First-principles data

With r2SCAN+rVV10, we obtain for the 121Sb Mössbauer spectrum of Na3NpSb2Te6 (C2/m) a Sb isomer shift relative to InSb of -7.19 mm/s, an e²qQ for Sb of 0.81 mm/s, a principal component of the electric field gradient at the antimony site of -1.84 ×10²¹ V/m² and a Sb quadrupolar asymmetry parameter ηQ of 0.15. Calculations on tetragonal La3Si6N11 (No. 100) with GW (G0W0 from r2SCAN) yield a calculated band gap of 4.65 eV. With r2SCAN + SOC, we obtain for La2Co2Ag (Cmmm) an orbital magnetic moment of silver with spins along c of -0.005 μ_B and a mL(Ag) with spins along the a direction of -0.005 μ_B. Calculations on V on Hf's site in HfV2O7 (Pa-3) with r2SCAN with HSE06 band edges yield a charge-state transition level (−/2−) under the CBM of 0.29 eV.